Calculated properties

We ran r²SCAN on Mg7InCu2Ga2 intermetallic (I2_12_12_1) (distant dopant pair) and found that its d_min(In–In) is 5.200 Å.

When Ag4Cu2Al7In intermetallic (Pm) (closely spaced impurity pair) is calculated with r²SCAN, the d_min(In–In) is 2.911 Å.